{"formula": "AlNaGe(100) surface", "sg": "P4/nmm", "case": "4.2 Å thick film", "xc": "r2SCAN", "E_vac − E_VBM [eV]": 3.17}
{"formula": "BaSr3Mn4O12", "sg": "P-6m2", "xc": "SevenNet-l3i5 (machine-learned potential)", "remark": "not the ground state; doubtful: the cell and its end members may not have kept one structure", "E_mix (ref. SrMnO3 and BaMnO3, both P63/mmc) [meV per atom]": 7.915}
{"formula": "Fe2PCl", "sg": "P4mm", "case": "2D sheet, 2 ML", "xc": "rev-vdW-DF2", "density of states N(E) averaged over approximately EF ± 0.2 eV [states/eV per atom]": 0.676, "spin polarization near the Fermi level [%]": -21.53, "largest single-site spin moment (m_max) [Bohr magnetons]": 2.147}
{"formula": "Ni3Mo(100) surface", "sg": "Pmmn", "case": "6.4 Å thick film", "xc": "EAM (force field)", "surface energy per unit area [J m⁻²]": 1.60}